Calculated properties

antimony–thallium neutral-atom pair in isolation, lowest electronic state found, positive if the Tl end is positive by scalar-relativistic r²SCAN -> dipole moment at R = 0.9 Å -0.19 D, dipole moment at R = 1 Å -1.75 D, dipole moment at R = 1.1 Å -0.88 D, dipole moment at R = 1.2 Å -0.16 D, dipole moment at R = 1.3 Å 0.35 D, dipole moment at R = 1.4 Å 0.70 D
gaseous C8H12GeO8 (SMILES CC(=O)[O][Ge]([O]C(C)=O)([O]C(C)=O)[O]C(C)=O), from the crystal with space group P-421c, 2 formula units per primitive cell, hypothetical packing copied from the Si analogue by rev-vdW-DF2 -> net dipole moment 4.07 D, mean r(Ge–O) 1.888 Å
gaseous SiCl(NH2), name: amidochlorosilicon by ωB97M-V without VV10//ωB97X-D3(BJ) -> magnitude of the dipole moment 2.60 D
an isolated pair of neutral Cd and Sb atoms, lowest electronic state found, positive if the Sb end is positive by scalar-relativistic r²SCAN -> dipole moment at R = 0.8 Å 0.66 D, dipole moment at R = 0.9 Å -6.15 D, dipole moment at R = 1 Å 0.71 D, dipole moment at R = 1.1 Å 0.13 D, dipole moment at R = 1.2 Å -0.29 D, dipole moment at R = 1.3 Å -0.10 D
gaseous Ru(allyl)(CO)2, name: (allyl)dicarbonylruthenium by ωB97M-V without VV10//ωB97X-D3(BJ) -> magnitude of the dipole moment 2.14 D
boron–magnesium neutral-atom pair in isolation, lowest electronic state found, positive if the Mg end is positive by scalar-relativistic r²SCAN -> dipole moment at R = 0.3 Å -1.01 D, dipole moment at R = 0.35 Å -0.79 D, dipole moment at R = 0.4 Å -0.45 D, dipole moment at R = 0.45 Å -0.10 D, dipole moment at R = 0.5 Å 0.18 D, dipole moment at R = 0.6 Å 0.49 D
gaseous Nb(NH2), name: amidoniobium by ωB97M-V without VV10//ωB97X-D3(BJ) -> magnitude of the dipole moment 0.52 D
gaseous Ir(NH2NH)(CO)3 by ωB97X-D3(BJ) -> permanent electric dipole moment (μ) 2.34 D